Calculated properties

MgNbPt₆ (P4/mmm) / r2SCAN / average volume per atom 15 Å³/atom
ScVRh2Sb2 (Pmn21) / r2SCAN / bulk/shear modulus ratio 2.45 / longitudinal sound velocity 5.28 km s⁻¹ / shear wave velocity 2.71 km s⁻¹ / Debye sound velocity v_D 3.04 km s⁻¹ / Debye temperature θ_D 337 K / theoretical minimum κ_L 0.83 W/(m·K)